DFT results

antiparallel stack of one upper ZrSe2 layer and one lower GaSe layer with the AbbA BaC stacking pattern, stacking notation starts at the bottom, capitals mark anions, common in-plane lattice imposed on the layers by optB86b-vdW (remark: not checked against measurements; sensitive to the choice of valence shells) → perpendicular distance between facing atomic planes of neighbouring layers 3.197 Å
AbC/AcB structure of antiparallel (AP) bilayer HfS2, εxx = εyy = -4%, atomic planes listed from the bottom, A/B/C for anions and a/b/c for cations by optB86b-vdW (remark: not checked against measurements; sensitive to the choice of valence shells) → perpendicular distance between facing atomic planes of neighbouring layers 3.013 Å
bilayer of PtSSe (S-Pt-Se from the bottom) on H-MoTe2 in AbA BaC stacking, stacking notation starts at the bottom, capitals mark anions, common in-plane lattice imposed on the layers by rev-vdW-DF2 (remark: not checked against measurements; sensitive to the choice of valence shells) → perpendicular distance between facing atomic planes of neighbouring layers 3.120 Å
AbA BcB-stacked WS2 bilayer at 0° twist, P⊥ = 1 GPa, sites bottom → top, anions uppercase by rev-vdW-DF2 (remark: not checked against measurements; sensitive to the choice of valence shells) → perpendicular distance between facing atomic planes of neighbouring layers 2.938 Å
an antiparallel bilayer of PtSe2 in AbC AcB stacking, under a vertical pressure of 2 GPa, sites lettered from the bottom, anions in capitals by LDA (remark: not checked against measurements) → perpendicular distance between facing atomic planes of neighbouring layers 2.488 Å, potential step (top vacuum minus bottom vacuum) 127.5 mV, interlayer shear mode of rigid layers 24.6 1/cm, layer-breathing phonon frequency with the layers treated as rigid 41.8 1/cm, interlayer electrostatic potential difference (top minus bottom, averaged over each layer's atoms) 111.2 mV
AbC/AcB structure of antiparallel (AP) bilayer HfSe2, εxx = εyy = +4%, atomic planes listed from the bottom, A/B/C for anions and a/b/c for cations by optB86b-vdW (remark: not checked against measurements; sensitive to the choice of valence shells) → perpendicular distance between facing atomic planes of neighbouring layers 3.122 Å
a parallel bilayer of H-MoTe2 in AbA BcB stacking, under a vertical pressure of 1 GPa, sites lettered from the bottom, anions in capitals by r²SCAN+rVV10 (remark: not checked against measurements) → perpendicular distance between facing atomic planes of neighbouring layers 3.415 Å, potential step (top vacuum minus bottom vacuum) -67.5 mV, interlayer shear mode of rigid layers 17.4 1/cm, layer-breathing phonon frequency with the layers treated as rigid 28.4 1/cm, energy separation of the two uppermost valence bands at the K point 78 meV, interlayer electrostatic potential difference (top minus bottom, averaged over each layer's atoms) -64.3 mV
AbA BcB-stacked WSe2 bilayer at 0° twist, εxx = εyy = -4%, atomic planes listed from the bottom, A/B/C for anions and a/b/c for cations by r²SCAN+rVV10 (remark: not checked against measurements) → perpendicular distance between facing atomic planes of neighbouring layers 3.338 Å, potential step (top vacuum minus bottom vacuum) -34.1 mV, interlayer shear mode of rigid layers 13.1 1/cm, layer-breathing phonon frequency with the layers treated as rigid 24.4 1/cm, energy separation of the two uppermost valence bands at the K point 39 meV, interlayer electrostatic potential difference (top minus bottom, averaged over each layer's atoms) -31.9 mV
an antiparallel bilayer of ZrSe2 in AbC AcB stacking, at +4% biaxial strain, sites lettered from the bottom, anions in capitals by r²SCAN+rVV10 (remark: not checked against measurements) → perpendicular distance between facing atomic planes of neighbouring layers 3.158 Å, potential step (top vacuum minus bottom vacuum) 28.8 mV, interlayer shear mode of rigid layers 13.6 1/cm, layer-breathing phonon frequency with the layers treated as rigid 30.5 1/cm, interlayer electrostatic potential difference (top minus bottom, averaged over each layer's atoms) 22.5 mV, interlayer electron transfer (bottom to top) -0.71 ×10¹² cm⁻²
α-In2Se3-type In2S3 bilayer with AbBcA BaCcB stacking and the fourfold-coordinated cations of both layers away from the interface, site order: bottom to top, uppercase = anion by rev-vdW-DF2 (remark: not checked against measurements; a layer's own planes slip at some shifts, so it may keep its form only by symmetry; sensitive to the choice of valence shells) → perpendicular distance between facing atomic planes of neighbouring layers 2.893 Å
AbbA BcA-stacked parallel HfSe2-on-GaSe heterobilayer, stacking notation starts at the bottom, capitals mark anions, common in-plane lattice imposed on the layers by r²SCAN+rVV10 (remark: not checked against measurements) → perpendicular distance between facing atomic planes of neighbouring layers 3.213 Å, potential step (top vacuum minus bottom vacuum) -50.4 mV, interlayer shear mode of rigid layers 13.4 1/cm, layer-breathing phonon frequency with the layers treated as rigid 26.2 1/cm, interlayer electron transfer (bottom to top) 1.19 ×10¹² cm⁻²
a bilayer of MoSSe (S-Mo-Se from the bottom) on MoSSe (Se-Mo-S from the bottom) in AbA BcB stacking, sites lettered from the bottom, anions in capitals by r²SCAN+rVV10 (remark: not checked against measurements) → perpendicular distance between facing atomic planes of neighbouring layers 3.063 Å, potential step (top vacuum minus bottom vacuum) -66.1 mV, interlayer shear mode of rigid layers 19.2 1/cm, layer-breathing phonon frequency with the layers treated as rigid 32.7 1/cm, energy separation of the two uppermost valence bands at the K point 68 meV, interlayer electrostatic potential difference (top minus bottom, averaged over each layer's atoms) -64.8 mV
AcBbA BcCaB-stacked α-In2Se3 bilayer with the fourfold-coordinated sides facing inward, εxx = εyy = +1%, atomic planes listed from the bottom, A/B/C for anions and a/b/c for cations by optB86b-vdW (remark: not checked against measurements; a layer's own planes slip at some shifts, so it may keep its form only by symmetry; sensitive to the choice of valence shells) → perpendicular distance between facing atomic planes of neighbouring layers 3.003 Å
a bilayer of H-MoSTe (Te-Mo-S from the bottom) on MoSe2 in AbA BaB stacking, sites lettered from the bottom, anions in capitals, strained to a common lattice by r²SCAN+rVV10 (remark: not checked against measurements) → perpendicular distance between facing atomic planes of neighbouring layers 3.426 Å, potential step (top vacuum minus bottom vacuum) -1399.6 mV, interlayer shear mode of rigid layers 18.1 1/cm, layer-breathing phonon frequency with the layers treated as rigid 29.3 1/cm, interlayer electron transfer (bottom to top) -4.51 ×10¹² cm⁻²
AbA BcB-stacked MoS2 bilayer at 0° twist, P⊥ = 2 GPa, sites bottom → top, anions uppercase by rev-vdW-DF2 (remark: not checked against measurements; sensitive to the choice of valence shells) → perpendicular distance between facing atomic planes of neighbouring layers 2.823 Å
3R-type bilayer BN with stacking sequence Ab-Bc, εxx = εyy = +4%, atomic planes listed from the bottom, A/B/C for anions and a/b/c for cations by LDA (remark: not checked against measurements) → perpendicular distance between facing atomic planes of neighbouring layers 3.211 Å, potential step (top vacuum minus bottom vacuum) 189.3 mV, interlayer shear mode of rigid layers 39.9 1/cm, layer-breathing phonon frequency with the layers treated as rigid 83.0 1/cm, interlayer electrostatic potential difference (top minus bottom, averaged over each layer's atoms) 183.7 mV
antiparallel stack of one upper PtSe2 layer and one lower GaSe layer with the AbbA BaC stacking pattern, stacking notation starts at the bottom, capitals mark anions, common in-plane lattice imposed on the layers by LDA (remark: not checked against measurements) → perpendicular distance between facing atomic planes of neighbouring layers 3.023 Å, potential step (top vacuum minus bottom vacuum) -136.5 mV, interlayer shear mode of rigid layers 13.4 1/cm, layer-breathing phonon frequency with the layers treated as rigid 27.0 1/cm
parallel heterobilayer of SnS2 on ZrS2 with AbC AbC stacking, stacking notation starts at the bottom, capitals mark anions, common in-plane lattice imposed on the layers by LDA (remark: not checked against measurements) → perpendicular distance between facing atomic planes of neighbouring layers 2.753 Å, potential step (top vacuum minus bottom vacuum) -39.4 mV, interlayer shear mode of rigid layers 22.2 1/cm, layer-breathing phonon frequency with the layers treated as rigid 40.3 1/cm
parallel bilayer of boron phosphide on WS2 in AbA Bc stacking, stacking notation starts at the bottom, capitals mark anions, common in-plane lattice imposed on the layers by rev-vdW-DF2 (remark: not checked against measurements; sensitive to the choice of valence shells) → perpendicular distance between facing atomic planes of neighbouring layers 3.285 Å
AbC/AcB structure of antiparallel (AP) bilayer PtS2, εxx = εyy = +2%, atomic planes listed from the bottom, A/B/C for anions and a/b/c for cations by rev-vdW-DF2 (remark: not checked against measurements; sensitive to the choice of valence shells) → perpendicular distance between facing atomic planes of neighbouring layers 2.741 Å
MoSSe/WSe2 heterobilayer with AbA BaB stacking (MoSSe on top, Se-Mo-S from bottom to top), stacking notation starts at the bottom, capitals mark anions, common in-plane lattice imposed on the layers by rev-vdW-DF2 (remark: not checked against measurements; sensitive to the choice of valence shells) → perpendicular distance between facing atomic planes of neighbouring layers 3.181 Å
a parallel bilayer of HfS2 on H-MoTe2 in AbA BcA stacking, sites lettered from the bottom, anions in capitals, strained to a common lattice by r²SCAN+rVV10 (remark: not checked against measurements; rough, as the gap is nearly or fully closed) → perpendicular distance between facing atomic planes of neighbouring layers 3.277 Å, potential step (top vacuum minus bottom vacuum) -110.6 mV, interlayer shear mode of rigid layers 15.3 1/cm, layer-breathing phonon frequency with the layers treated as rigid 28.5 1/cm, interlayer electron transfer (bottom to top) 3.78 ×10¹² cm⁻²